compound & space group & method & energy of mixing from Ag2CdI4 and Cu2CdI4 in the I-42m structure [meV/atom] \\
\hline
CuAg$_3$Cd$_2$I$_8$ & C2 & GGA-PBEsol & 1.164 \\